First-principles data

the gas-phase dissociation NbCl5(py)⁺ → NbCl4(py) + Cl⁺, py: pyridine; ωB97M-V//ωB97X-D3(BJ) (remark: not checked against measurements); dissociation energy at 0 K 6.37 eV
gas-phase dissociation TeH(OtBu)⁻ → TeH⁻ + OtBu; ωB97M-V//ωB97X-D3(BJ) (remark: not checked against measurements); dissociation energy at 0 K 0.81 eV
gas-phase dissociation CrO2Et2⁺ (rearranged) → CrO2Et⁺ + C2H5; ωB97M-V//ωB97X-D3(BJ) (remark: not checked against measurements; unsure, as CCSD(T) disagrees); dissociation energy at 0 K 3.27 eV
gas-phase dissociation AsCl2(OiPr)⁻ → AsCl(OiPr) + Cl⁻; ωB97M-V//ωB97X-D3(BJ) (remark: not checked against measurements); dissociation energy at 0 K 1.17 eV
the gas-phase dissociation P(NEt2)2(OH)⁺ → P(NEt2)2 + OH⁺; ωB97M-V//ωB97X-D3(BJ) (remark: not checked against measurements); dissociation energy at 0 K 10.10 eV
the gas-phase dissociation MgCp(NHtBu)⁻ → MgCp + NHtBu⁻; ωB97M-V//ωB97X-D3(BJ) (remark: not checked against measurements; the ion is at best metastable); dissociation energy at 0 K 2.51 eV
gas-phase dissociation Co(CO)2(NO)(thf)⁺ → Co(CO)2(NO)⁺ + THF, thf: tetrahydrofuran; ωB97M-V//ωB97X-D3(BJ) (remark: not checked against measurements; spin-contaminated); dissociation energy at 0 K 1.63 eV
dissociation of gas-phase LaCl2(NiPr2)⁺ into LaCl(NiPr2)⁺ and Cl; ωB97M-V//ωB97X-D3(BJ) (remark: not checked against measurements); dissociation energy at 0 K 2.98 eV
gas-phase dissociation La(SiMe3)Cl2⁻ (rearranged) → La(SiMe3)Cl + Cl⁻; ωB97M-V//ωB97X-D3(BJ) (remark: not checked against measurements); dissociation energy at 0 K 3.19 eV
gas-phase dissociation Hf(NHMe)(NMe2)3⁻ → Hf(NHMe)(NMe2)2 + NMe2⁻; ωB97M-V//ωB97X-D3(BJ) (remark: not checked against measurements; the ion is at best metastable); dissociation energy at 0 K 2.91 eV
the gas-phase dissociation V(NtBu)Cl3⁺ → V(NtBu)Cl2⁺ + Cl; ωB97M-V//ωB97X-D3(BJ) (remark: not checked against measurements; the ion is at best metastable); dissociation energy at 0 K 2.26 eV
the gas-phase dissociation AsH2(hmds)⁺ → AsH(hmds) + H⁺, hmds: bis(trimethylsilyl)amido; ωB97M-V//ωB97X-D3(BJ) (remark: not checked against measurements); dissociation energy at 0 K 8.49 eV
gas-phase dissociation SbMe2(NiPr2)⁺ → SbMe2⁺ + NiPr2; ωB97M-V//ωB97X-D3(BJ) (remark: not checked against measurements; the ion is at best metastable); dissociation energy at 0 K 2.66 eV
gas-phase dissociation MnCp(CO)2(CNMe)⁻ → MnCp(CO)(CNMe)⁻ + CO, CNMe: methyl isocyanide; ωB97M-V//ωB97X-D3(BJ) (remark: not checked against measurements; the double hybrid and the other functionals disagree; spin-contaminated; the ion is at best metastable; a dipole-bound anion wouldn't show in this basis); dissociation energy at 0 K 0.63 eV
gas-phase dissociation Si(OMe)3(acac)⁻ → Si(OMe)2(acac)⁻ (rearranged) + OCH3, acac: acetylacetonato; ωB97M-V//ωB97X-D3(BJ) (remark: not checked against measurements); dissociation energy at 0 K 3.32 eV
gas-phase dissociation Ti(vinyl)(NMe2)3⁻ → Ti(vinyl)(NMe2)2⁻ (rearranged) + NMe2; ωB97M-V//ωB97X-D3(BJ) (remark: not checked against measurements); dissociation energy at 0 K 3.63 eV
the gas-phase dissociation Ti(OMe)4(AsH3)⁺ (in loosely held pieces) → Ti(OMe)3(AsH3) + OCH3⁺ (rearranged); ωB97M-V//ωB97X-D3(BJ) (remark: not checked against measurements); dissociation energy at 0 K 3.95 eV
gas-phase dissociation MoO2(NH2)(iPr-amd)⁻ → MoO(NH2)(iPr-amd) + O⁻, iPr-amd: N,N'-diisopropylacetamidinato; ωB97M-V//ωB97X-D3(BJ) (remark: not checked against measurements; far from the other functionals); dissociation energy at 0 K 5.07 eV
gas-phase dissociation ScCl2(NEt2)⁻ → ScCl2⁻ + NEt2; ωB97M-V//ωB97X-D3(BJ) (remark: not checked against measurements; unsure, as CCSD(T) disagrees); dissociation energy at 0 K 3.36 eV
gas-phase dissociation As(NH2)(OtBu)2⁻ → As(OtBu)2 + NH2⁻; ωB97M-V//ωB97X-D3(BJ) (remark: not checked against measurements; the ion is at best metastable); dissociation energy at 0 K 2.27 eV
gas-phase dissociation GaCl2(iPr-amd)⁻ → GaCl2 + iPr-amd⁻, iPr-amd: N,N'-diisopropylacetamidinato; ωB97M-V//ωB97X-D3(BJ) (remark: not checked against measurements); dissociation energy at 0 K 2.67 eV
the gas-phase dissociation Fe(CO)3(py)⁻ → Fe(CO)2(py)⁻ + CO, py: pyridine; ωB97M-V//ωB97X-D3(BJ) (remark: not checked against measurements; spin-contaminated; a ground state's spin is unsure); dissociation energy at 0 K 1.29 eV
gas-phase dissociation Cr(CO)5(NCMe)⁺ → Cr(CO)4(NCMe)⁺ + CO, NCMe: acetonitrile; ωB97M-V//ωB97X-D3(BJ) (remark: not checked against measurements; far from the other functionals; the double hybrid and the other functionals disagree; a ground state's spin is unsure); dissociation energy at 0 K 1.05 eV
gas-phase dissociation Hf(OMe)3(OSiMe3)⁺ → Hf(OMe)3 + OSiMe3⁺ (rearranged); ωB97M-V//ωB97X-D3(BJ) (remark: not checked against measurements); dissociation energy at 0 K 3.12 eV